{"compound": "amorphous HfO2 with 6.7 F per nm²", "system": "surface Hf atom (bonded to 6 O and F; 3.5 Å below the surface's top heavy atom; one of 2 alike)", "method": "r2SCAN ΔSCF on r2SCAN+rVV10 geometries", "remark": "its lab check passed, but had no case like this; one small patch, and a learned potential made the glass; the surface is metastable, as it has a lower form; less sure for a transition metal in a compound", "Hf 4f7/2 CLS relative to the substrate component [eV]": 0.46, "initial-state term of ΔE_B(Hf 4f7/2) relative to the substrate line [eV]": 0.36, "final-state term of ΔE_B(Hf 4f7/2) relative to the substrate peak [eV]": 0.10}